{"formula": "orthorhombic gallium (Ga)", "sg": "Cmce", "case": "(001) slab, 9.3 Å thick film", "xc": "PBE", "average nearest-neighbor distance ⟨dNN⟩ [Å]": 2.559, "slab thickness between the outermost nuclei [Å]": 6.853, "separation of the closest pair of atoms [Å]": 2.547}
{"formula": "tetragonal CoFe2Ni(110) surface", "sg": "P4/mmm", "case": "8.2 Å thick film", "xc": "PBE", "average nearest-neighbor distance ⟨dNN⟩ [Å]": 2.406, "slab thickness between the outermost nuclei [Å]": 6.361, "separation of the closest pair of atoms [Å]": 2.381}
{"formula": "orthorhombic Si4TaTi(010) surface", "sg": "Amm2", "case": "5.3 Å thick film", "xc": "PBEsol", "average nearest-neighbor distance ⟨dNN⟩ [Å]": 2.486, "slab thickness between the outermost nuclei [Å]": 3.826, "separation of the closest pair of atoms [Å]": 2.386}
{"formula": "orthorhombic Si2TaTi(010) surface", "sg": "Immm", "case": "9.1 Å thick film", "xc": "PBE", "average nearest-neighbor distance ⟨dNN⟩ [Å]": 2.589, "slab thickness between the outermost nuclei [Å]": 6.900, "separation of the closest pair of atoms [Å]": 2.573}
{"formula": "tetragonal gallium antimonide (GaSb)", "sg": "I-4m2", "case": "(100) slab, 13.6 Å thick film", "xc": "PBEsol", "average nearest-neighbor distance ⟨dNN⟩ [Å]": 2.793, "slab thickness between the outermost nuclei [Å]": 11.21, "separation of the closest pair of atoms [Å]": 2.775}
{"formula": "orthorhombic C3HfNbTa(010) surface", "sg": "Imm2", "case": "6.7 Å thick film", "xc": "r²SCAN", "average nearest-neighbor distance ⟨dNN⟩ [Å]": 2.188, "slab thickness between the outermost nuclei [Å]": 4.609, "separation of the closest pair of atoms [Å]": 2.087}
{"formula": "hexagonal FeNi(11-20) surface", "sg": "P-6m2", "case": "7.6 Å thick film", "xc": "PBE", "average nearest-neighbor distance ⟨dNN⟩ [Å]": 2.444, "slab thickness between the outermost nuclei [Å]": 6.180, "separation of the closest pair of atoms [Å]": 2.440}
{"formula": "monoclinic Pt2Se6Sn", "sg": "C2/m", "case": "nanosheet, number of layers: 1", "xc": "PBE+D3(BJ)", "average nearest-neighbor distance ⟨dNN⟩ [Å]": 2.538, "thickness between the outermost atoms [Å]": 3.055, "lattice constant a [Å]": 3.749, "unit-cell edge length b [Å]": 19.36}
{"formula": "rutile germanium dioxide(001) surface", "case": "7.3 Å thick film", "xc": "PBE", "average nearest-neighbor distance ⟨dNN⟩ [Å]": 1.843, "slab thickness between the outermost nuclei [Å]": 6.147, "separation of the closest pair of atoms [Å]": 1.798}
{"formula": "monoclinic Al2Cu(100) surface", "sg": "C2/m", "case": "15.9 Å thick film", "xc": "PBEsol", "average nearest-neighbor distance ⟨dNN⟩ [Å]": 2.566, "slab thickness between the outermost nuclei [Å]": 14.79, "separation of the closest pair of atoms [Å]": 2.455}
{"formula": "Ta2Co", "sg": "I4/mcm", "case": "(101) surface, 9.5 Å film", "xc": "PBEsol", "average nearest-neighbor distance ⟨dNN⟩ [Å]": 2.489, "slab thickness between the outermost nuclei [Å]": 7.989, "separation of the closest pair of atoms [Å]": 2.388}
{"formula": "YLuCl6", "sg": "C2", "case": "sheet, 2 layers", "xc": "PBE+D3(BJ)", "average nearest-neighbor distance ⟨dNN⟩ [Å]": 2.602, "thickness between the outermost atoms [Å]": 8.959, "mean layer spacing [Å]": 5.996}
{"formula": "monoclinic S4SnV", "sg": "P2/m", "case": "nanosheet, number of layers: 1", "xc": "PBE+D3(BJ)", "average nearest-neighbor distance ⟨dNN⟩ [Å]": 2.414, "thickness between the outermost atoms [Å]": 2.894, "lattice constant a [Å]": 3.427, "unit-cell edge length b [Å]": 6.228}
{"formula": "W6Mo", "sg": "R-3", "case": "(11-20) surface, 11.9 Å film", "xc": "PBE", "average nearest-neighbor distance ⟨dNN⟩ [Å]": 2.648, "slab thickness between the outermost nuclei [Å]": 10.67, "separation of the closest pair of atoms [Å]": 2.529}
{"formula": "tetragonal silica (SiO2)", "sg": "I4_1/amd", "case": "(100) slab, 5.3 Å thick film", "xc": "PBEsol", "average nearest-neighbor distance ⟨dNN⟩ [Å]": 1.689, "slab thickness between the outermost nuclei [Å]": 4.100, "separation of the closest pair of atoms [Å]": 1.630}
{"formula": "rhombohedral ordered Ga0.6Al0.4As(11-20) surface", "sg": "R3m", "case": "8.0 Å thick film", "xc": "PBEsol", "average nearest-neighbor distance ⟨dNN⟩ [Å]": 2.434, "slab thickness between the outermost nuclei [Å]": 6.533, "separation of the closest pair of atoms [Å]": 2.420}